At the PET-OMAD-S (machine-learned potential) level, Cd2HgSe2Te [Imm2] shows a lowest optical phonon at the zone centre (negative if imaginary) of 21.25 cm⁻¹.

At the DFT-PBEsol level, IrBa2O6 [Fm-3m, #225] shows a lowest optical phonon at the zone centre (negative if imaginary) of 40.47 cm⁻¹.

At the DFT-PBEsol level, Ni3Pt3Mo [P6_3/m, #176] shows a lowest optical phonon at the zone centre (negative if imaginary) of 76.65 cm⁻¹.

According to EAM (force field), AuTa4 [Fmmm, #69] (remark: doubtful: it relaxed to a cell whose proportions differ from the given one's by over 8%) has a lowest optical phonon at the zone centre (negative if imaginary) of 29.82 cm⁻¹.